First-principles data

r²SCAN run on Tl-doped Au Σ5 (310)[001] symmetric tilt grain boundary (fcc), one solute per 0.54 nm² of boundary area (remark: not checked against measurements) finished: E(solute at its most stable site on either fracture surface) − E(solute on a substitutional site in bulk Au) = -1.43 eV
RPBE on rescaled r2SCAN geometries run on Mo (Im-3m), unsupported 2.28-nm-thick nanosheet with (111) faces, made, thickness of 25 atomic planes (remark: not checked against measurements) finished: formation energy per atom relative to the parent bulk crystal at 0 K = 0.245 eV per atom, excess energy normalized by the nominal surface area at 0 K = 2.81 J/m2
HSE run on wurtzite AlN (P63mc), vacancy of Al next to a vacancy of N, charge +1, spin 1/2, about C1 symmetry, nucleus: N with 4 Al at 1.88 to 1.90 Å, 2.91 Å from the atom with the most spin, the lower in isotropic coupling's size of 2 such finished: smallest-magnitude principal value of the ¹⁴N hyperfine tensor = 1.66 MHz, ¹⁴N HFC principal value Aii (second largest in magnitude) = 1.67 MHz, A(¹⁴N) principal value (largest in magnitude) = 7.12 MHz, core polarisation term of the ¹⁴N isotropic HFCC = -1.64 MHz
r2SCAN with half a core hole run on a-InGaZnO4, O atom (neighbours In at 2.13 Å (which has 5 O), Ga at 2.17 Å (5 O), In at 2.21 Å (5 O), In at 2.25 Å (6 O); 2.35 Å from the defect) at an O vacancy (charge +2; the missing O was bonded to 3 In and 1 Zn; nearest metals In at 2.2 Å, In at 2.4 Å, Zn at 2.5 Å, In at 2.5 Å and Zn at 3.1 Å), broadened by 1 eV, energy scale aligned to the experimental peak of ZnO (remark: not checked against measurements; a learned potential made the glass) finished: O K-edge absorption cross section at the 1st of 2 peaks = 1.04 Mb, σ_abs at O K-edge peak 2 of 2 = 0.88 Mb
rev-vdW-DF2//r2SCAN+rVV10 run on β-Si3N4(0001) with 6.0 OH and 6.0 NH per nm², reaction O-H* + MoCp2H2 → O-MoH2(C5H5)* + CpH (MoCp2H2 = bis(cyclopentadienyl)dihydridomolybdenum), 1.50 nm² cell (remark: not checked against measurements; the slab has a lower form) finished: energy change of reaction from isolated reactants to adsorbed products = 0.04 eV, reaction energy from the separated reactants to the separated products = 1.11 eV, byproduct desorption energy, E_des = 1.07 eV
LAK ΔSCF on r2SCAN geometries run on amorphous multicomponent oxide with In, Ga and Zn cations in a mole ratio of 2:2:1, O atom (neighbours Ga at 1.80 Å (which has 4 O), Ga at 1.80 Å (4 O); 2.92 Å from the defect) at interstitial H (charge -1; as H on metal; nearest metals Ga at 1.7 Å, Zn at 1.8 Å, Zn at 2.7 Å, Ga at 3.0 Å and Ga at 3.1 Å) (remark: not checked against measurements; a learned potential made the glass; usually not the lowest form at this charge; without the cell's charged background, about 0.2 eV higher per unit of positive charge) finished: ΔEB(O 1s) with respect to the pristine-film O average = -0.24 eV
LAK on r2SCAN geometries run on amorphous multicomponent oxide with In, Ga and Zn cations in a mole ratio of 2:1:1, In atom (bonded to 5 O; 2.59 Å from the defect) at an O vacancy (charge 0; the missing O was bonded to 3 In and 1 Zn; nearest metals Zn at 1.7 Å, In at 1.8 Å, In at 2.2 Å, In at 2.6 Å and Zn at 3.5 Å) (remark: such values missed their lab check, which had only other elements; a learned potential made the glass) finished: ¹¹⁵In C_Q = 389 MHz
LC-ωPBE-D3(BJ)/SMD//B3LYP-D4 run on H3PO4-promoted hydrolytic cleavage of the Si–O bond of Si(NH2)2(OH)-OSiH3 (a cluster representing silicon oxynitride) in water, 3 extra explicit H2O, [etchant] = 1 M, associative pathway (remark: this method missed its lab check; the vibrations don't confirm a saddle) finished: Gibbs energy of activation for TS1 measured from the separated reactants (Si-O formation and H transfer, 25 °C) = 5.0 kJ mol⁻¹
r2SCAN ΔSCF on r2SCAN+rVV10 geometries run on Ru(0001) (clean surface), surface Ru atom (bonded to 9 Ru, and to Cl of the adsorbate; level with the adsorbate-free surface's top heavy atom; one of 3 alike) beside the adsorbed product of the step MoO2Cl2 → MoO2Cl* + Cl*, 0.99 nm⁻² coverage (remark: its lab check passed, but had no case like this; the product may have lower forms) finished: Ru 3d5/2 core-level binding energy relative to EF (calibrated against one experimental peak) = 279.72 eV, ΔBE(Ru 3d5/2) vs. the substrate peak = -0.27 eV, Ru 3d5/2 XPS shift due to initial-state effects, measured from the substrate's own peak = -0.22 eV, final-state contribution to the Ru 3d5/2 core-level shift relative to the substrate peak = -0.05 eV
TASK run on O vacancy with added H near the amorphous HfO2/amorphous In3GaZn2O8 interface, at a depth of 1.2 Å in amorphous In3GaZn2O8 from interface 1 (remark: one site in one model; shallow levels aren't counted; the passivant doesn't stay bonded at the defect; a nearby site is lower; a lower state of another sort isn't counted; includes a wider rearrangement of the stack; its depth differs with its charge) finished: most stable defect charge state with the Fermi energy at the amorphous In3GaZn2O8 valence-band edge = 3 e, equilibrium charge state at EF = EC in a-In3GaZn2O8 = 1 e
ωB97M-V/SMD//B3LYP-D4 run on the aqueous oxidation of the Ge-H bond of GeH(GeH3)2-H (a cluster model of germanium) by H2O2, 3 further explicit waters, etchant at 1 mol/L, one-step oxidation (remark: this method missed its lab check; B3LYP-D4 and ωB97M-V disagree, so the saddle may be misplaced; probably too high, as this functional overestimates saddles with a long O-O bond; ωB97M-V's barriers for Ge and SiGe are far above those from measured etch rates) finished: ΔG‡ component at 25 °C from the electronic energy in vacuum = 83.9 kJ mol⁻¹, continuum solvation correction ΔΔG_solv to the free-energy barrier at 25 °C = 32.6 kJ mol⁻¹, ZPE contribution to ΔG‡ at 25 °C = -6.6 kJ mol⁻¹, thermal enthalpy correction to ΔG‡ (excluding ZPE) at 25 °C = 1.6 kJ mol⁻¹, ΔG‡ − ΔH‡ at 25 °C (entropic term, −TΔS‡) = 48.1 kJ mol⁻¹
rev-vdW-DF2 run on bromine adatom on the clean RuAl (110) surface, adsorbate density 1.00 nm^-2 (remark: the same calculation in r2SCAN+rVV10 missed its lab check) finished: energy of adsorption, negative when adsorption is favorable = -3.41 eV, adsorption energy referenced to half a gas-phase Br2 molecule = -2.17 eV
B2GP-PLYP-D3(BJ)//ωB97X-D3(BJ) run on reaction ZrHCl2(g) + e⁻ → ZrCl2⁻(g) + H(g) (remark: not checked against measurements) finished: thermochemical threshold Eth(0 K) = 1.55 eV
HSE06 on r2SCAN+rVV10 geometries run on yttrium-doped wurtzite Al0.75Sc0.25N (8.33% of cation sites), (0001) film, equibiaxial strain 0%, one SQS realization, cell contents Al32Sc12Y4N48 (remark: this method missed its lab check) finished: calculated Eg (counting any defect levels) = 4.50 eV
r²SCAN run on amorphous multicomponent oxide with In, Ga and Zn cations in a mole ratio of 3:2:1, O atom (bonded to 2 In and 1 Ga; 3.44 Å from the defect) at interstitial H (charge -1; as a hydroxyl; nearest metals In at 2.6 Å, In at 2.7 Å, In at 2.9 Å, In at 2.9 Å and Ga at 3.2 Å) (remark: not checked against measurements; a learned potential made the glass; it may ionize in a larger cell; metals trap two of the electrons, and in HSE06 such forms are almost never as stable as charge +1; without the cell's charged background, about 0.2 eV higher per unit of positive charge; with the core hole its sign may differ) finished: O 1s BE shift (initial state only) vs. mean O BE of the defect-free film = -0.15 eV, O 1s binding energy shift without final-state effects, relative to the same atom in the absence of the defect = -0.08 eV
DFT-LDA run on superlattice of alternating (111) layers of rock-salt MgO and BeO, alternating slabs of 3 and 1 cation planes, no applied stress, C2/m, pseudocubic basis (a ≤ b ≤ c) (remark: not checked against measurements; the rock-salt cell is probably only metastable) finished: lattice parameter a = 3.895 Å, b-axis length = 4.249 Å, c-axis lattice constant = 4.249 Å, cell volume per formula unit = 17.56 Å³, maximum angular distortion of the unit cell from 90° = 1.6 °
r²SCAN run on interstitial H2O (molecular or as 2 OH) in a-In-Ga-Zn-O with In:Ga:Zn = 2:1:3, charge 0, as two hydroxyls, with O bonded to Zn at 2.03 Å, Zn at 2.23 Å, In at 2.27 Å, and O bonded to Ga at 1.89 Å, Zn at 1.99 Å, Zn at 2.20 Å (remark: a learned potential made the glass) finished: highest local vibrational mode frequency of the defect (harmonic, frozen host) = 3591 cm^-1, average Bader charge of those O atoms = -1.29 e
transition-state theory on optB88-vdW//r2SCAN+rVV10 run on amorphous SiO2 with 4.1×10¹⁴ OH/cm², reaction C2H3O2* + H2O → AcOH + OH* at a full inhibitor layer of acetic acid (bound by AcOH + OH* → C2H3O2* + H2O; 3.4 per nm²), cell footprint 1.45 nm², gas pressure set to 10 Pa (remark: r2SCAN+rVV10 missed its lab check on layers' densities and losses; one patch of a glass that a learned potential made; the slab has a lower form) finished: Ea,des of the gaseous product at 250 °C (Arrhenius) = 0.66 eV, log10 k in s⁻¹ for the product desorption step at 250 °C = 10.0
ωB97M-V//ωB97X-D3(BJ) run on the gas-phase dissociative ionization e⁻ + Si(iPr)F2 → SiF2⁺ + iPr + 2 e⁻ (remark: not checked against measurements) finished: thermochemical threshold Eth(0 K) = 12.09 eV
r2SCAN+rVV10 run on SrTiO3 (amorphous), reaction Sr-O + H2O → Sr-OH + H-O of one molecule with one Sr-O bond, at one 2.65 Å bond picked as typical, with the attacked Sr bonded to 7 O, and the leaving O to 1 Ti and 3 Sr at angles of 101°, 116° and 125° to the bond, at the transition state (remark: a learned potential made the glass; other bonds change too; a higher saddle may lie on the way) finished: distance between the attacked Sr and the leaving O = 4.24 Å, distance between the attacked Sr and the O of the molecule = 2.45 Å, O–H distance (O from the molecule, H the transferred atom) = 1.22 Å, O(leaving)–H(transferred) distance = 1.17 Å
B2GP-PLYP-D3(BJ)//ωB97X-D3(BJ) run on electron-impact ion-pair formation from gas-phase SiFClBr2 giving SiClBr2⁺ and F⁻ (remark: not checked against measurements) finished: thermochemical threshold Eth(0 K) = 10.68 eV
r²SCAN run on diamond cubic Si, H_i-C_i pair, charge 0, C1 symmetry, local vibrational mode: the highest of 7, mainly a stretch of C-H finished: Δω_harm (H→D at the defect) = -786.1 cm^-1, H/D wavenumber ratio in the harmonic approximation on deuteration of the defect = 1.364, Δω_harm (¹²C→¹³C at defect C) = -8.3 cm^-1
ωB97M-V without VV10//ωB97X-D3(BJ) run on gaseous ScCl2(OEt), name: dichloro(ethoxo)scandium finished: permanent electric dipole moment = 3.59 D
HISS run on baddeleyite-type HfO2, Te_O defect, at the O site with 4 Hf neighbors (average distance 2.20 Å), spin moment 1 μB in the +5 charge state and 0 μB in the +4 charge state, with the +4 charge state in a metastable structure (remark: it has rearranged away from the named sites; one charge is never the lowest (negative U); an unsure charge correction; this method missed its lab check) finished: ε(+4/+5) − Ev = 1.58 eV, Ec − ε(+4/+5) = 4.99 eV